Simulation summary

When Ti3HfSi3Ge (Pm, #6) (+1.6% equibiaxial strain in (010)) is calculated with DFT-PBEsol, the density of states within about 0.2 eV of the Fermi level is 0.319 states/eV per atom, the energy relative to the unstrained cell is 5.968 meV/atom and the mean in-plane stress, positive in tension is 4.074 GPa.
When VTaC2 (R-3m, #166) is calculated with DFT-PBE, the density of states within about 0.2 eV of the Fermi level is 0.420 states/eV per atom and the mean Fermi velocity is 4.804 10⁵ m/s.
We ran DFT-PBE on NbTi3ZrN5 (I4mm, #107) ((001) plane strained biaxially by +3%, remaining dimensions unchanged) and found that its density of states within about 0.2 eV of the Fermi level is 0.482 states/eV per atom, its energy relative to the unstrained cell is 36.21 meV/atom and its mean in-plane stress, positive in tension is 17.07 GPa.
When WGeSi (Cm, #8) is calculated with WC, the density of states within about 0.2 eV of the Fermi level is 0.147 states/eV per atom.
When ordered Sn0.6Ge0.4 (P4/mbm, #127) (+1% [110] uniaxial strain) is calculated with revTPSS, the density of states within about 0.2 eV of the Fermi level is 0.480 states/eV per atom.
We ran DFT-PBE on Bi2Fe3Cr3 (P-6m2, #187) and found that its density of states within about 0.2 eV of the Fermi level is 0.942 states/eV per atom, its spin polarisation near the Fermi level is -15.50 % and its largest spin moment on one atom is 2.396 μB.
We ran DFT-PBEsol on CdInYEr (F-43m, #216) (cell parameters taken from ErYHgCd) and found that its density of states within about 0.2 eV of the Fermi level is 1.984 states/eV per atom, its mean Fermi velocity is 1.329 10⁵ m/s, its spin polarisation near the Fermi level is -63.86 % and its largest spin moment on one atom is 2.441 μB.
We ran DFT-PBE on GaCu2Sr (R-3m, #166) and found that its density of states within about 0.2 eV of the Fermi level is 0.481 states/eV per atom and its mean Fermi velocity is 6.281 10⁵ m/s.